Simulation summary

crystal, space group, functional, remark, result
RhVO4 (rhodium vanadium oxide), Pnc2, G₀W₀@r2SCAN, -, offset of the lowest direct bandgap above the fundamental bandgap in one-shot GW before excitonic corrections 0.35 eV
K4SnSe4 (potassium tin selenide), P-421c, PBE, -, calculated minimum direct energy gap 1.78 eV
Zr2TcH6 (zirconium technetium hydride), I4/mmm, r2SCAN, -, lowest intraband plasma frequency over all polarization directions 2.64 eV; largest principal value of the plasma frequency tensor 3.83 eV; rms Fermi velocity 3.96 10⁵ m/s; resistivity–mean free path product 18.9 10⁻¹⁶ Ω m²; ρλ along the best axis 16.7 10⁻¹⁶ Ω m²; product of bulk resistivity and mean free path along the least favourable axis 25.7 10⁻¹⁶ Ω m²
PbZrF8, I-4m2, r2SCAN+rVV10, -, theoretical density 6.04 g/cc; E_hull (compound itself excluded from the hull) 23 meV per atom; cohesive energy 4.69 eV/atom
PtTe2Cl6, P-1, HSE06, -, calculated band-gap energy 2.45 eV
SrBiO2I, C2/m, r2SCAN+rVV10, -, theoretical density 6.66 g/cc; E_hull (compound itself excluded from the hull) 20 meV per atom; cohesive energy 4.37 eV/atom
PtF3 (platinum fluoride), R-3, r2SCAN, -, theoretical density 7.83 g/cc; E_hull (compound itself excluded from the hull) 26 meV per atom; cohesive energy 3.40 eV/atom
Ba2HfMoO6, P4/mmm, r2SCAN+U, the magnetic order is undecided, maximum magnetic moment on an individual atom 1.15 Bohr magnetons; μ0M 0.00 T; absolute spin polarisation at the Fermi level 0.0 %
Ba3CoS5 (barium cobalt sulfide), I4/mcm, r2SCAN, -, E_f -1.69 eV/atom
Sr2NCl, R-3m, r2SCAN, -, total magnetic moment per atom 0.00 μ_B/atom
SiH3F, Cmc21, r2SCAN+D4, -, E_f -0.81 eV/atom
CsAg3S2, P-3m1, r2SCAN+rVV10, -, theoretical density 4.97 g/cc; E_hull (compound itself excluded from the hull) 21 meV per atom; cohesive energy 3.23 eV/atom